Crystal, Space group, Case, Theory, Remark, G_ball/W (ΔEF = -0.2 eV) [G₀/nm], G_ball/W (ΔEF = -0.1 eV) [G₀/nm], G_ball/W (ΔEF = +0.1 eV) [G₀/nm], G_ball/W (ΔEF = +0.2 eV) [G₀/nm]
RuAl, Pm-3m, "free-standing 2.95 nm thick (110) film, 14 atomic layers, 300 K, current along [1-10]", PBEsol + non-self-consistent spin-orbit coupling on rescaled r2SCAN geometries, not checked against measurements; functionals differ widely on its moments, 36.4, 34.5, 30.6, 27.8